DFT results

When 1T-VSe2 [P-3m1] is calculated with vdW-DF3-opt2 (remark: without LO-TO splitting), the highest zone-center phonon frequency is 339 cm-1.